First-principles data

LiBiSb₂ (lithium bismuth antimonide) (space group P4/nmm, #129); r²SCAN+rVV10; magnetic moment 0.00 μB/atom
NiMn₄S₅ (nickel manganese sulfide) (space group I4/m, #87); r²SCAN+rVV10; electron effective mass 5.42 m_e